DFT results

## wurtzite AlN with Y on 50% of the cation sites, stress-free, one quasi-random Al24Y24N48 cell
r2SCAN+rVV10 results
remark: this method missed its lab check
ion-clamped dielectric constant perpendicular to c: 5.49
ε∞ parallel to c: 5.59

## wurtzite GaN alloyed with Sc at 50% of the cation sites, (0001) film, 0% biaxial strain, one Ga24Sc24N48 SQS
PBEsol results
remark: the same calculation in r2SCAN+rVV10 missed its lab check
ion-clamped dielectric constant perpendicular to c: 6.39
ε∞ parallel to c: 6.72

## wurtzite ZnO alloyed with Cd at 25% of the cation sites, (0001) film, +2% biaxial strain, one Zn36Cd12O48 SQS
LDA results
remark: the same calculation in r2SCAN+rVV10 missed its lab check; the gap is narrow, which makes responses unsure
ion-clamped dielectric constant perpendicular to c: 6.43
ε∞ parallel to c: 6.08

## Na/Ga co-substituted wurtzite ZnO with cation-site fractions of 16.7% Na and 16.7% Ga, fully relaxed Zn32Na8Ga8O48 supercell, one special quasi-random structure
HSE06 results
remark: the same calculation in r2SCAN+rVV10 missed its lab check
ion-clamped dielectric constant perpendicular to c: 3.47
ε∞ parallel to c: 3.52